Q: What does MACE-MPA-0 (machine-learned potential) give for Ga8P5N3 (No. 139) (remark: doubtful: the cell and its end members may not have kept one structure)?
A: The GaN–GaP mixing energy (Fm-3m endmembers as reference) is 228.8 meV per atom.